Calculated properties

With r2SCAN meta-GGA, we obtain for Cu2Al2Te3S [C2, #5] a κph,a (300 K, r2SCAN BTE) of 7.50 W/(m·K), a κ_lat,b (300 K, BTE, r2SCAN) of 6.26 W/(m·K), a lattice thermal conductivity κL in the c direction at 300 K from the phonon BTE with the r2SCAN functional of 6.98 W/(m·K), a phonon MFP at 50% of cumulative κL at 300 K from the Boltzmann transport equation with r2SCAN of 166.8 nm, an isotopically pure average lattice thermal conductivity at 300 K (r2SCAN, BTE) of 7.05 W/(m·K) and a four-phonon (4ph) share of scattering among the phonons responsible for heat transport at 300 K from the Peierls–Boltzmann equation in r2SCAN of 12.2 %.
Calculations on Ho2MgSn2 [P4/mbm] with r²SCAN+rVV10 yield a second-highest principal plasma energy divided by the highest of 0.81, a solar absorption efficiency of a flat surface of 51 %, a visible light transmittance of a film 10 nm thick of 23 %, a plasmonic figure of merit −ε′/ε″ at 633 nm of 0.00, a 633 nm reflectivity of 52 % and a ΔR between polarizations at 633 nm of 9 points.
Calculations on NiGeO3 [R-3, #148] with r²SCAN+U yield a G-modulus of 106 GPa and an E of 273 GPa.
Calculations on Ag4Bi2O5 [Pnna] with Boltzmann equation in r²SCAN yield a Wigner coherence term as a fraction of the total lattice thermal conductivity at 300 K (r2SCAN, Boltzmann transport) of 42.98 %, a max/min LTC anisotropy at 300 K (DFT-r2SCAN + BTE) of 1.49, a minimum principal component of κph(300 K) from the BTE at the r²SCAN level of 0.77 W/(m·K), a r2SCAN BTE mode-averaged phonon linewidth normalized by frequency at 300 K of 5.72 % and a mean phonon thermal conductivity at 300 K calculated with the r2SCAN functional of 0.899 W/(m·K).
Calculations on HgGeS [Pmmn] with r²SCAN+rVV10 yield a bulk modulus B of 25 GPa.
Calculations on MgIn2N2 [R-3m, #166] (gap: own, wavelength: 276, thickness: 500) with r²SCAN+rVV10 yield a theoretical absorption onset offset E_onset − Eg of 0.16 eV, a theoretical Kane parameter Ep for the transition across the lowest direct bandgap of 4.25 eV, a 276 nm refractive index of 2.60 and a birefringence value (Δn) at λ = 276 nm of 0.044.
With r2SCAN meta-GGA, we obtain for full-Heusler Co2TiGe a D_calc of 8.10 g/cc, an energy above the convex hull of competing phases of -50 meV/atom, an atomisation energy per atom of 5.01 eV/atom and a density of states at the Fermi level of 0.20 per eV per atom.
Calculations on luzonite-type In0.75Ga0.25As [P-43m, #215] with G0W0@r²SCAN (with r²SCAN's spin-orbit coupling added) yield a theoretical lowest direct energy gap at the G0W0 level including spin–orbit interaction of 0.40 eV and a theoretical G0W0+SOC direct–fundamental gap difference of 0.00 eV.